Computed values

According to LAK on r2SCAN geometries, an O atom (bonded to 1 In and 2 Ga; 2.70 Å from the defect) at an O vacancy with one H 3.9 Å away (charge -1; as H on metal; the missing O was bonded to 2 In and 1 Zn; the metals nearest to the vacant site are Ga at 1.1 Å, Zn at 1.8 Å, Zn at 2.0 Å, In at 3.3 Å and Zn at 3.4 Å) in amorphous In-Ga-Zn-O (In:Ga:Zn = 3:1:1) (remark: such values missed their lab check; a learned potential made the glass; it may ionize in a larger cell; metals trap two of the electrons, and in HSE06 such forms are almost never as stable as charge +1) has a nuclear quadrupole coupling constant C_Q of ¹⁷O of 5.53 MHz.

According to r2SCAN, an O atom (bonded to 1 Ga and 2 Zn; 3.01 Å from the defect) at interstitial H (charge +1; as a hydroxyl; nearest metals Zn at 2.4 Å, In at 2.5 Å, Zn at 2.6 Å, Ga at 2.8 Å and Zn at 3.5 Å) in amorphous In-Ga-Zn-O (In:Ga:Zn = 1:3:2) (remark: such values missed their lab check; a learned potential made the glass) has a nuclear quadrupole coupling constant C_Q of ¹⁷O of 4.71 MHz and a η (EFG) of 0.42.

At the LAK on r2SCAN geometries level, an O atom (bonded to 1 In and 2 Ga; 2.65 Å from the defect) at interstitial H (charge -1; as H on metal; nearest metals Zn at 1.6 Å, Ga at 1.7 Å, Zn at 3.0 Å, Ga at 3.2 Å and In at 3.3 Å) in non-crystalline InGaZnO4 formed by cooling at 3 kelvin per picosecond (remark: such values missed their lab check; a learned potential made the glass; usually not the lowest form at this charge) shows a nuclear quadrupole coupling constant C_Q of ¹⁷O of 3.99 MHz.

According to HSE06 on r2SCAN geometries, an O atom (bonded to 2 Ga and 1 Zn; 2.70 Å from the defect) at an O vacancy (charge 0; the missing O was bonded to 2 Ga and 1 Zn; nearest metals Ga at 1.2 Å, Ga at 1.6 Å, Zn at 2.1 Å, Zn at 2.8 Å and Ga at 3.2 Å) in Ga-Zn-O in the amorphous phase (Ga:Zn at. ratio 1:1) (remark: such values missed their lab check; a learned potential made the glass; the sign means little, as η is near 1) has a nuclear quadrupole coupling constant C_Q of ¹⁷O of -4.43 MHz.

At the HSE06 on r2SCAN geometries level, an O atom (bonded to 4 In; 2.99 Å from the defect) at interstitial H (charge -1; as a hydroxyl; nearest metals In at 2.6 Å, In at 2.6 Å, In at 2.8 Å, In at 2.9 Å and Zn at 2.9 Å) in amorphous In-Ga-Zn-O (In:Ga:Zn = 10:1:1) (remark: such values missed their lab check; a learned potential made the glass; metals trap two of the electrons, and in HSE06 such forms are almost never as stable as charge +1; includes a lasting rearrangement of the glass) shows a nuclear quadrupole coupling constant C_Q of ¹⁷O of 1.84 MHz.

According to r2SCAN, an O atom (bonded to 4 Zn; 3.41 Å from the defect) (the lower in coupling of 2 such) at interstitial H (charge +1; as a hydroxyl; nearest metals Zn at 2.2 Å, Zn at 2.4 Å, Zn at 2.6 Å, Zn at 2.7 Å and In at 2.8 Å) in In-Zn-O in the amorphous phase (In:Zn at. ratio 1:5) (remark: such values missed their lab check; a learned potential made the glass) has a nuclear quadrupole coupling constant C_Q of ¹⁷O of -0.99 MHz and a η (EFG) of 0.61.

According to r2SCAN, an O atom (bonded to 1 In and 3 Zn; 3.09 Å from the defect) at interstitial H (charge -1; as H on metal; nearest metals Zn at 1.6 Å, In at 2.0 Å, Zn at 2.7 Å, Zn at 2.8 Å and Zn at 3.1 Å) in amorphous In-Ga-Zn-O (In:Ga:Zn = 4:2:3) (remark: such values missed their lab check; a learned potential made the glass; usually not the lowest form at this charge; includes a lasting rearrangement of the glass) has a nuclear quadrupole coupling constant C_Q of ¹⁷O of 2.89 MHz and a η (EFG) of 0.57.

According to HSE06 on r2SCAN geometries, an O atom (bonded to 1 Ga and 2 Zn; 2.99 Å from the defect) at interstitial H (charge +1; as a hydroxyl; nearest metals Ga at 2.4 Å, Zn at 2.4 Å, Zn at 2.5 Å, Ga at 2.6 Å and Zn at 2.7 Å) in Ga-Zn-O in the amorphous phase (Ga:Zn at. ratio 1:5) (remark: such values missed their lab check; a learned potential made the glass) has a nuclear quadrupole coupling constant C_Q of ¹⁷O of 3.67 MHz.

According to r2SCAN with semicore states, an O atom (bonded to 3 In at 2.11 to 2.20 Å) in amorphous In-Ga-Zn-O (In:Ga:Zn = 5:1:6) (defect-free, quenched sample 6) (remark: such values missed their lab check; a learned potential made the glass) has a nuclear quadrupole coupling constant C_Q of ¹⁷O of 3.69 MHz.

According to LAK on r2SCAN geometries, an O atom (bonded to 1 In and 2 Ga at 1.82 to 2.15 Å) in amorphous In-Ga-Zn-O (In:Ga:Zn = 1:2:1) (defect-free, quenched sample 7) (remark: such values missed their lab check; a learned potential made the glass) has a nuclear quadrupole coupling constant C_Q of ¹⁷O of 5.95 MHz.

According to r2SCAN, an O atom (bonded to 2 Ga and 1 Zn; 2.10 Å from the defect) at an O vacancy holding two H (charge +2; as one H on metal and a hydroxyl; the missing O was bonded to 2 Ga and 1 Zn; nearest metals Ga at 1.7 Å, Zn at 2.0 Å, Ga at 2.5 Å, Zn at 2.9 Å and Ga at 3.1 Å) in Ga-Zn-O in the amorphous phase (Ga:Zn at. ratio 2:1) (remark: such values missed their lab check; a learned potential made the glass; includes a lasting rearrangement of the glass) has a nuclear quadrupole coupling constant C_Q of ¹⁷O of 3.82 MHz and a η (EFG) of 0.53.

According to LAK on r2SCAN geometries, an O atom (bonded to 2 In and 1 Ga at 1.79 to 2.14 Å) in amorphous In-Ga oxide (In:Ga = 1:1) (defect-free, quenched sample 5) (remark: such values missed their lab check; a learned potential made the glass) has a nuclear quadrupole coupling constant C_Q of ¹⁷O of 4.81 MHz.